{"formula": "CaTl2O4", "sg": "Cmcm", "case": "Pb substituting for Tl, 1 in 12", "xc": "DFT (LDA)", "remark": "doubtful: it includes the strain energy of another functional's geometry", "substitutional energy [eV]": -0.9}
{"formula": "NbRu₃Ni₂Al₄(0 1 0) slab", "sg": "Amm2", "case": "4.2 Å film", "xc": "r²SCAN-L", "remark": "doubtful", "density of states within about 0.2 eV of the Fermi energy [states/eV per atom]": 0.723}
{"formula": "CaRhSi", "sg": "P4/nmm", "xc": "DFT-PBEsol", "length of lattice vector a [Å]": 4.075, "unit cell dimension c [Å]": 6.910, "crystallographic density D_x [g/cm^3]": 4.950, "mean distance to the closest neighbouring atom [Å]": 2.623, "min. internuclear distance [Å]": 2.405}
{"formula": "ScZrBi", "sg": "I4/mmm", "case": "substitutional hafnium on the zirconium site, 1 in 10", "xc": "DFT-r2SCAN", "density of states within about 0.4 eV of the Fermi energy [states/eV per atom]": 0.920}
{"formula": "SnPt₃S₈", "case": "neutral tin-on-platinum antisite defect (site 1 of 2) in a sheet, 36-atom cell", "xc": "TASK", "electron affinity (EA) [eV]": 4.5}
{"formula": "VPt₄Pd₂(1 1 0) slab", "sg": "C2/m", "case": "10.5 Å film", "xc": "DFT-PBEsol", "work function Φ [eV]": 5.2}
{"formula": "Ca3Ni7Si2", "sg": "R-3m", "xc": "DFT-r2SCAN", "density of states within about 0.4 eV of the Fermi energy [states/eV per atom]": 0.529, "Voigt–Reuss–Hill shear modulus [GPa]": 51.26, "isotropic Young's modulus in the Voigt–Reuss–Hill (VRH) scheme [GPa]": 132.9, "second-order elastic constant C11 [GPa]": 166.5, "second-order elastic constant C12 [GPa]": 66.81, "second-order elastic constant C13 [GPa]": 77.15}
{"formula": "Mg₂Pt₉Ag", "sg": "P4/mmm", "case": "substitutional indium on the magnesium site, 1 in 8", "xc": "DFT-HSE06", "density of states within about 0.4 eV of the Fermi energy [states/eV per atom]": 0.623}